HSE gives antifluorite rubidium(I) oxide (space group Fm-3m) a calculated smallest direct gap of 3.50 eV and a calculated band gap with SOC of 2.77 eV.